DFT results

We ran r2SCAN+rVV10 on amorphous SiO2-Al2O3-TiO2-P2O5 (27.8 mol% TiO2, 22.2 mol% Al2O3 and 4.4 mol% P2O5, balance SiO2) (remark: a learned potential made the glass) and found that its 300 K min. thermal conductivity (Cahill-Pohl) is 1.1 W/(m·K), its Cahill-Pohl minimum thermal conductivity at high temperature is 1.3 W/(m·K), its compressional wave velocity is 5.90 km s⁻¹ and its transverse sound velocity is 3.48 km s⁻¹.
When amorphous As27Te73 is calculated with r2SCAN+rVV10 (remark: a learned potential made the glass; its conductivities tend to be high), the 300 K min. thermal conductivity (Cahill-Pohl) is 0.23 W/(m·K), the Cahill-Pohl minimum thermal conductivity at high temperature is 0.23 W/(m·K), the compressional wave velocity is 2.12 km s⁻¹ and the transverse sound velocity is 1.12 km s⁻¹.
When amorphous In2O3-Ga2O3-SnO2-ZnO (28.3 mol% SnO2, 18.1 mol% Ga2O3 and 14.2 mol% ZnO, balance In2O3) is calculated with r2SCAN+rVV10 (remark: a learned potential made the glass), the 300 K min. thermal conductivity (Cahill-Pohl) is 0.93 W/(m·K), the Cahill-Pohl minimum thermal conductivity at high temperature is 1.0 W/(m·K), the compressional wave velocity is 5.05 km s⁻¹ and the transverse sound velocity is 2.55 km s⁻¹.
When amorphous Zr0.67Ti0.33O2 is calculated with r2SCAN+rVV10 (remark: a learned potential made the glass), the 300 K min. thermal conductivity (Cahill-Pohl) is 1.1 W/(m·K), the Cahill-Pohl minimum thermal conductivity at high temperature is 1.3 W/(m·K), the compressional wave velocity is 6.10 km s⁻¹ and the transverse sound velocity is 3.20 km s⁻¹.
We ran r2SCAN+rVV10 on amorphous Zr0.58Ti0.3Si0.12O2 (remark: a learned potential made the glass) and found that its 300 K min. thermal conductivity (Cahill-Pohl) is 1.1 W/(m·K), its Cahill-Pohl minimum thermal conductivity at high temperature is 1.3 W/(m·K), its compressional wave velocity is 6.14 km s⁻¹ and its transverse sound velocity is 3.22 km s⁻¹.
We ran r2SCAN+rVV10 on amorphous Te50Ge44As6 (remark: a learned potential made the glass; its conductivities tend to be high) and found that its 300 K min. thermal conductivity (Cahill-Pohl) is 0.30 W/(m·K), its Cahill-Pohl minimum thermal conductivity at high temperature is 0.31 W/(m·K), its compressional wave velocity is 2.58 km s⁻¹ and its transverse sound velocity is 1.40 km s⁻¹.
When amorphous S50As33Ag17 is calculated with r2SCAN+rVV10 (remark: a learned potential made the glass; its conductivities tend to be high), the 300 K min. thermal conductivity (Cahill-Pohl) is 0.41 W/(m·K), the Cahill-Pohl minimum thermal conductivity at high temperature is 0.43 W/(m·K), the compressional wave velocity is 3.03 km s⁻¹ and the transverse sound velocity is 1.58 km s⁻¹.
We ran r2SCAN+rVV10 on amorphous Si0.65Ca0.24Al0.11OxNy (N/(N+O) = 0.37) (remark: a learned potential made the glass) and found that its 300 K min. thermal conductivity (Cahill-Pohl) is 1.3 W/(m·K), its Cahill-Pohl minimum thermal conductivity at high temperature is 1.6 W/(m·K), its compressional wave velocity is 7.29 km s⁻¹ and its transverse sound velocity is 4.14 km s⁻¹.
When amorphous In2O3-SnO2-GeO2-ZrO2 (26.6 mol% In2O3, 22.8 mol% GeO2 and 16.5 mol% ZrO2, balance SnO2) is calculated with r2SCAN+rVV10 (remark: a learned potential made the glass), the 300 K min. thermal conductivity (Cahill-Pohl) is 0.91 W/(m·K), the Cahill-Pohl minimum thermal conductivity at high temperature is 1.0 W/(m·K), the compressional wave velocity is 5.01 km s⁻¹ and the transverse sound velocity is 2.55 km s⁻¹.
When amorphous Se75Ge17As8 is calculated with r2SCAN+rVV10 (remark: a learned potential made the glass; its conductivities tend to be high), the 300 K min. thermal conductivity (Cahill-Pohl) is 0.24 W/(m·K), the Cahill-Pohl minimum thermal conductivity at high temperature is 0.24 W/(m·K), the compressional wave velocity is 2.04 km s⁻¹ and the transverse sound velocity is 1.08 km s⁻¹.
We ran r2SCAN+rVV10 on amorphous ZnO/P2O5-doped SiO2 (12.5 mol% ZnO and 4.2 mol% P2O5) (remark: a learned potential made the glass; the cells have voids) and found that its 300 K min. thermal conductivity (Cahill-Pohl) is 0.91 W/(m·K), its Cahill-Pohl minimum thermal conductivity at high temperature is 1.0 W/(m·K), its compressional wave velocity is 5.09 km s⁻¹ and its transverse sound velocity is 3.00 km s⁻¹.
When amorphous Se55Ge25Te20 is calculated with r2SCAN+rVV10 (remark: a learned potential made the glass; its conductivities tend to be high), the 300 K min. thermal conductivity (Cahill-Pohl) is 0.24 W/(m·K), the Cahill-Pohl minimum thermal conductivity at high temperature is 0.24 W/(m·K), the compressional wave velocity is 2.11 km s⁻¹ and the transverse sound velocity is 1.15 km s⁻¹.
When amorphous Ge9Se81S10 is calculated with r2SCAN+rVV10 (remark: a learned potential made the glass; its conductivities tend to be high), the 300 K min. thermal conductivity (Cahill-Pohl) is 0.23 W/(m·K), the Cahill-Pohl minimum thermal conductivity at high temperature is 0.23 W/(m·K), the compressional wave velocity is 2.02 km s⁻¹ and the transverse sound velocity is 1.05 km s⁻¹.
When amorphous Al40Si40Ca20 oxide is calculated with r2SCAN+rVV10 (remark: a learned potential made the glass), the 300 K min. thermal conductivity (Cahill-Pohl) is 1.1 W/(m·K), the Cahill-Pohl minimum thermal conductivity at high temperature is 1.3 W/(m·K), the compressional wave velocity is 6.37 km s⁻¹ and the transverse sound velocity is 3.54 km s⁻¹.
When amorphous Se72Sb19As9 is calculated with r2SCAN+rVV10 (remark: a learned potential made the glass; its conductivities tend to be high), the 300 K min. thermal conductivity (Cahill-Pohl) is 0.26 W/(m·K), the Cahill-Pohl minimum thermal conductivity at high temperature is 0.26 W/(m·K), the compressional wave velocity is 2.19 km s⁻¹ and the transverse sound velocity is 1.18 km s⁻¹.
When amorphous Al2O3-SiO2-HfO2-MgO (28.7 mol% HfO2, 19.8 mol% Al2O3 and 14.4 mol% MgO, balance SiO2) is calculated with r2SCAN+rVV10 (remark: a learned potential made the glass), the 300 K min. thermal conductivity (Cahill-Pohl) is 1.1 W/(m·K), the Cahill-Pohl minimum thermal conductivity at high temperature is 1.2 W/(m·K), the compressional wave velocity is 5.51 km s⁻¹ and the transverse sound velocity is 3.06 km s⁻¹.
We ran r2SCAN+rVV10 on amorphous La2O3-HfO2-Sc2O3 (32.9 mol% La2O3 and 10 mol% Sc2O3, balance HfO2) (remark: a learned potential made the glass) and found that its 300 K min. thermal conductivity (Cahill-Pohl) is 0.80 W/(m·K), its Cahill-Pohl minimum thermal conductivity at high temperature is 0.88 W/(m·K), its compressional wave velocity is 4.62 km s⁻¹ and its transverse sound velocity is 2.35 km s⁻¹.
We ran r2SCAN+rVV10 on amorphous Si42N32H26 at 2.024 g/cm³ (remark: a learned potential made the glass) and found that its 300 K min. thermal conductivity (Cahill-Pohl) is 1.2 W/(m·K), its Cahill-Pohl minimum thermal conductivity at high temperature is 1.5 W/(m·K), its compressional wave velocity is 6.95 km s⁻¹ and its transverse sound velocity is 4.13 km s⁻¹.
We ran r2SCAN+rVV10 on amorphous Sn0.65Zn0.35O1.65 (remark: a learned potential made the glass) and found that its 300 K min. thermal conductivity (Cahill-Pohl) is 0.97 W/(m·K), its Cahill-Pohl minimum thermal conductivity at high temperature is 1.1 W/(m·K), its compressional wave velocity is 5.28 km s⁻¹ and its transverse sound velocity is 2.64 km s⁻¹.
We ran r2SCAN+rVV10 on amorphous Al0.92Hf0.08OxNy (N/(N+O) = 0.5) (remark: a learned potential made the glass) and found that its 300 K min. thermal conductivity (Cahill-Pohl) is 1.4 W/(m·K), its Cahill-Pohl minimum thermal conductivity at high temperature is 1.9 W/(m·K), its compressional wave velocity is 8.02 km s⁻¹ and its transverse sound velocity is 4.38 km s⁻¹.
When amorphous Al2O3-HfO2-TiO2 (31.6 mol% Al2O3 and 25 mol% TiO2, balance HfO2) is calculated with r2SCAN+rVV10 (remark: a learned potential made the glass), the 300 K min. thermal conductivity (Cahill-Pohl) is 1.1 W/(m·K), the Cahill-Pohl minimum thermal conductivity at high temperature is 1.3 W/(m·K), the compressional wave velocity is 5.93 km s⁻¹ and the transverse sound velocity is 3.15 km s⁻¹.
We ran r2SCAN+rVV10 on amorphous Ta72Hf15Zr13 oxide (remark: a learned potential made the glass) and found that its 300 K min. thermal conductivity (Cahill-Pohl) is 0.83 W/(m·K), its Cahill-Pohl minimum thermal conductivity at high temperature is 0.90 W/(m·K), its compressional wave velocity is 4.37 km s⁻¹ and its transverse sound velocity is 2.39 km s⁻¹.
When amorphous Al2O3-SiO2-P2O5 (35.3 mol% Al2O3 and 11.8 mol% P2O5, balance SiO2) is calculated with r2SCAN+rVV10 (remark: a learned potential made the glass), the 300 K min. thermal conductivity (Cahill-Pohl) is 1.1 W/(m·K), the Cahill-Pohl minimum thermal conductivity at high temperature is 1.3 W/(m·K), the compressional wave velocity is 6.11 km s⁻¹ and the transverse sound velocity is 3.55 km s⁻¹.
When amorphous Se37Si31As19Te13 is calculated with r2SCAN+rVV10 (remark: a learned potential made the glass; its conductivities tend to be high), the 300 K min. thermal conductivity (Cahill-Pohl) is 0.30 W/(m·K), the Cahill-Pohl minimum thermal conductivity at high temperature is 0.30 W/(m·K), the compressional wave velocity is 2.50 km s⁻¹ and the transverse sound velocity is 1.38 km s⁻¹.